Calculated properties

formula & space group & system & method & remark & binding energy (positive for attraction) [eV] \\
\hline
Ru & P63/mmc & W-O pair (W on Ru's site and interstitial O), 96-site supercell, 3.14 Å apart, sharing 2 host neighbours, O beside 4 Ru & PBEsol on rescaled r²SCAN geometries & not checked against measurements; the interaction reaches far, so further shells and periodic images may matter & -0.055 \\